Compound; Symmetry; Theory; Theoretical band gap with SOC [eV]
Cs3Sn4Br12; Im-3m; r2SCAN+rVV10; 0.00
Nb2MnPt3; Cmmm; r2SCAN; 0.00
ReIr3; P63/mmc; r2SCAN; 0.00
Hf3TaSb; C2/m; r2SCAN; 0.00
Sc6TeSe5; C2/m; r2SCAN; 0.00
Hf2Co3Si5; Cmc21; r2SCAN; 0.00
NiCoTe6; R-3; r2SCAN; 0.00
LaIr2SnP; P4/nmm; HSE06; 0.00